Simulation summary

compound; space group; functional; heat of formation [eV atom⁻¹]
BaEr₂Te₄; Pnma, No. 62; r2SCAN+rVV10; -1.82